{"compound": "CdHg6SeTeS5", "space_group": "Cm", "method": "r²SCAN+D3(BJ)-ATM+SOC", "remark": "doubtful: it includes the strain energy of another functional's geometry", "formation energy per atom [eV atom⁻¹]": -0.33}
{"compound": "RaSr2Cd6As6", "space_group": "P-31m", "method": "PET-MAD-S 1.6 (machine-learned potential)", "formation energy per atom [eV atom⁻¹]": -0.74}
{"compound": "CsCuF3", "space_group": "P4/mbm", "method": "SevenNet-0 (machine-learned potential)", "formation energy per atom [eV atom⁻¹]": -2.03}
{"compound": "Zr3TiNi4In2Sb2", "space_group": "C2", "method": "PET-OMat-S (machine-learned potential)", "formation energy per atom [eV atom⁻¹]": -0.56}
{"compound": "CdHg3ZnTe5", "space_group": "R3m", "method": "r²SCAN", "formation energy per atom [eV atom⁻¹]": -0.33}
{"compound": "TaWS3Se", "space_group": "Cm", "method": "vdW-DF3-opt1", "formation energy per atom [eV atom⁻¹]": -1.00}
{"compound": "magnesium selenate", "space_group": "I-4", "method": "HSE", "remark": "doubtful: it includes the strain energy of another functional's geometry", "formation energy per atom [eV atom⁻¹]": -1.43, "measured": "MgSeO4 (phase not stated): formation enthalpy = -968.51 kJ/mol (298 K)"}
{"compound": "Sn4PtS8Se2", "space_group": "Cm", "system": "free-standing 2D crystal, 1 layer", "method": "r²SCAN+D3(BJ)-ATM", "formation energy per atom [eV atom⁻¹]": -0.49}
{"compound": "HfTiZr8In2", "space_group": "C2/m", "method": "TM", "remark": "doubtful: it includes the strain energy of another functional's geometry", "formation energy per atom [eV atom⁻¹]": -0.14}
{"compound": "Sr8BiSb3O2", "space_group": "Amm2", "method": "PBEsol+D3(BJ)", "remark": "doubtful: it includes the strain energy of another functional's geometry", "formation energy per atom [eV atom⁻¹]": -1.76}
{"compound": "CuAu3InSb", "space_group": "R3m", "method": "r²SCAN", "formation energy per atom [eV atom⁻¹]": 0.03}
{"compound": "Y4Mg6Si3Ge", "space_group": "P1", "method": "HSE", "remark": "doubtful: it includes the strain energy of another functional's geometry", "formation energy per atom [eV atom⁻¹]": -0.51}
{"compound": "Co8Pt", "space_group": "I4/mmm", "method": "HSE", "remark": "doubtful: it includes the strain energy of another functional's geometry", "formation energy per atom [eV atom⁻¹]": -0.15}
{"compound": "TiTaW4", "space_group": "Cmmm", "method": "r²SCAN+SOC", "remark": "doubtful: it includes the strain energy of another functional's geometry", "formation energy per atom [eV atom⁻¹]": -0.07}
{"compound": "BaScIrO6", "space_group": "P312", "method": "SevenNet-l3i5 (machine-learned potential)", "formation energy per atom [eV atom⁻¹]": -1.88}
{"compound": "Bi3SbSe6", "space_group": "P2_1/m", "method": "N12", "remark": "doubtful: it includes the strain energy of another functional's geometry", "formation energy per atom [eV atom⁻¹]": -0.31}
{"compound": "CsH2N", "space_group": "P2_1/m", "method": "SevenNet-l3i5 (machine-learned potential)", "remark": "doubtful: it relaxed to a cell whose proportions differ from the given one's by over 8%", "formation energy per atom [eV atom⁻¹]": -0.36, "measured": "CsH2N (P4/nmm): formation enthalpy = -28.2 kcal/mol, or -0.306 eV/atom (298 K)"}
{"compound": "Ra2GeO4", "space_group": "I4/mmm", "method": "r²SCAN+D3(BJ)", "formation energy per atom [eV atom⁻¹]": -2.48}
{"compound": "AgSnBi", "space_group": "F-43m", "method": "BLYP", "formation energy per atom [eV atom⁻¹]": 0.10}
{"compound": "Co11PbSi4", "space_group": "Pm-3m", "method": "r²SCAN", "remark": "doubtful", "formation energy per atom [eV atom⁻¹]": -0.02}
{"compound": "SrAg2GeSi", "space_group": "I4mm", "method": "PET-OMat-S (machine-learned potential)", "formation energy per atom [eV atom⁻¹]": -0.32}
{"compound": "V2Ru", "space_group": "Cmcm", "method": "DFT-LDA", "remark": "doubtful: it includes the strain energy of another functional's geometry", "formation energy per atom [eV atom⁻¹]": -0.28}
{"compound": "Ga2TeSe", "space_group": "C2/m", "method": "PET-OMAD-S+D3(BJ) (machine-learned potential)", "formation energy per atom [eV atom⁻¹]": -0.37}
{"compound": "HfTaIr6", "space_group": "Fm-3m", "method": "RPA@r²SCAN", "formation energy per atom [eV atom⁻¹]": -0.80}
{"compound": "ScZr4In5", "space_group": "P4/mmm", "method": "DFT-LDA", "remark": "doubtful: it includes the strain energy of another functional's geometry", "formation energy per atom [eV atom⁻¹]": -0.43}
{"compound": "As2SSe2", "space_group": "R-3m", "method": "DFT-LDA", "remark": "doubtful: it includes the strain energy of another functional's geometry", "formation energy per atom [eV atom⁻¹]": -0.17}
{"compound": "CaSc2Pd2", "space_group": "P4/mbm", "method": "optPBE-vdW", "remark": "doubtful: it includes the strain energy of another functional's geometry", "formation energy per atom [eV atom⁻¹]": -0.67}
{"compound": "Ca5Mg", "space_group": "P4/mmm", "method": "GGA-PBEsol", "formation energy per atom [eV atom⁻¹]": -0.02}
{"compound": "Na2YScSe4", "space_group": "P2/m", "method": "HSE", "formation energy per atom [eV atom⁻¹]": -1.86}
{"compound": "ZrRuFeSn", "space_group": "F-43m", "method": "GGA-PBEsol", "formation energy per atom [eV atom⁻¹]": -0.43}
{"compound": "Sc2Zn3Si", "space_group": "Fmmm", "method": "vdW-DF-C09", "formation energy per atom [eV atom⁻¹]": -0.57}
{"compound": "V3SiC", "space_group": "Pnma", "method": "r²SCAN", "formation energy per atom [eV atom⁻¹]": -0.68}